At the ωB97M-V without VV10//ωB97X-D3(BJ) level, gaseous PtHMe3 (name: hydridotrimethylplatinum) (remark: not checked against measurements) shows a mean electronic polarisability at zero frequency of 12.7 Å^3.

According to ωB97M-V without VV10//ωB97X-D3(BJ), gaseous GaMe3(PH3) (name: trimethyl(phosphine)gallium) (remark: not checked against measurements) has a mean electronic polarisability at zero frequency of 14.9 Å^3.

At the ωB97M-V without VV10//ωB97X-D3(BJ) level, gaseous SeMe(NHMe) (name: methyl(methylamido)selenium) (remark: not checked against measurements) shows a mean electronic polarisability at zero frequency of 9.61 Å^3.

According to ωB97M-V without VV10//ωB97X-D3(BJ), gaseous SbI2 (name: antimony diiodide) (remark: not checked against measurements) has a mean electronic polarisability at zero frequency of 17.2 Å^3.

According to ωB97M-V without VV10//ωB97X-D3(BJ), gaseous Ru(C4H6)(CO) (name: (butadiene)(carbonyl)ruthenium) (remark: not checked against measurements) has a mean electronic polarisability at zero frequency of 14.5 Å^3.

According to ωB97M-V without VV10//ωB97X-D3(BJ), gaseous ZnClI (name: chloroiodozinc) (remark: not checked against measurements) has a mean electronic polarisability at zero frequency of 10.9 Å^3.

According to ωB97M-V without VV10//ωB97X-D3(BJ), gaseous MoCl2(PMe3)2 (name: dichlorobis(trimethylphosphine)molybdenum) (remark: not checked against measurements; a ground state's spin is unsure) has a mean electronic polarisability at zero frequency of 29.8 Å^3.

According to ωB97M-V without VV10//ωB97X-D3(BJ), gaseous AsH2(NHMe) (name: (methylamino)arsine) (remark: not checked against measurements) has a mean electronic polarisability at zero frequency of 8.28 Å^3.

At the ωB97M-V without VV10//ωB97X-D3(BJ) level, gaseous AlCl2(NSi2H6) (name: dichloro(disilylamido)aluminium) (remark: not checked against measurements) shows a mean electronic polarisability at zero frequency of 16.0 Å^3.

At the ωB97M-V without VV10//ωB97X-D3(BJ) level, gaseous B(SiH3)3 (name: tris(silyl)borane) (remark: not checked against measurements) shows a mean electronic polarisability at zero frequency of 15.7 Å^3.

According to ωB97M-V without VV10//ωB97X-D3(BJ), gaseous IrH(PF3)4 (name: hydridotetrakis(trifluorophosphine)iridium) (remark: not checked against measurements) has a mean electronic polarisability at zero frequency of 19.4 Å^3.

According to ωB97M-V without VV10//ωB97X-D3(BJ), gaseous InH3(CO) (name: carbonyltrihydridoindium) (remark: not checked against measurements) has a mean electronic polarisability at zero frequency of 8.24 Å^3.

At the ωB97M-V without VV10//ωB97X-D3(BJ) level, gaseous YH2(OH) (name: dihydrido(hydroxo)yttrium) (remark: not checked against measurements) shows a mean electronic polarisability at zero frequency of 7.78 Å^3.

According to ωB97M-V without VV10//ωB97X-D3(BJ), gaseous [Al(NMe2)3]2 (name: tris(dimethylamido)aluminium dimer) (remark: not checked against measurements) has a mean electronic polarisability at zero frequency of 36.0 Å^3.

According to ωB97M-V without VV10//ωB97X-D3(BJ), gaseous BH2(NHMe) (name: (methylamino)borane) (remark: not checked against measurements) has a mean electronic polarisability at zero frequency of 5.80 Å^3.

At the ωB97M-V without VV10//ωB97X-D3(BJ) level, gaseous GaH3(thf) (name: trihydrido(tetrahydrofuran)gallium) (remark: not checked against measurements) shows a mean electronic polarisability at zero frequency of 12.7 Å^3.

According to ωB97M-V without VV10//ωB97X-D3(BJ), gaseous InMeCl (name: chloro(methyl)indium) (remark: not checked against measurements) has a mean electronic polarisability at zero frequency of 11.0 Å^3.

According to ωB97M-V without VV10//ωB97X-D3(BJ), gaseous PbOF2 (name: difluorooxolead) (remark: not checked against measurements) has a mean electronic polarisability at zero frequency of 6.46 Å^3.

According to ωB97M-V without VV10//ωB97X-D3(BJ), gaseous HfCpBr (name: bromo(cyclopentadienyl)hafnium) (remark: not checked against measurements; a ground state's spin is unsure; spin-contaminated) has a mean electronic polarisability at zero frequency of 18.6 Å^3.

According to ωB97M-V without VV10//ωB97X-D3(BJ), gaseous SnH2(OH) (name: dihydrido(hydroxo)tin) (remark: not checked against measurements) has a mean electronic polarisability at zero frequency of 7.31 Å^3.

At the ωB97M-V without VV10//ωB97X-D3(BJ) level, gaseous SnCl3(NEtMe) (name: trichloro(ethylmethylamido)tin) (remark: not checked against measurements) shows a mean electronic polarisability at zero frequency of 18.6 Å^3.

At the ωB97M-V without VV10//ωB97X-D3(BJ) level, gaseous Pt(O2CH) (name: (formato)platinum) (remark: not checked against measurements) shows a mean electronic polarisability at zero frequency of 7.37 Å^3.

At the ωB97M-V without VV10//ωB97X-D3(BJ) level, gaseous WCl2(OH) (name: dichloro(hydroxo)tungsten) (remark: not checked against measurements) shows a mean electronic polarisability at zero frequency of 11.0 Å^3.

At the ωB97M-V without VV10//ωB97X-D3(BJ) level, gaseous RuO2H (name: hydridodioxoruthenium) (remark: not checked against measurements) shows a mean electronic polarisability at zero frequency of 6.38 Å^3.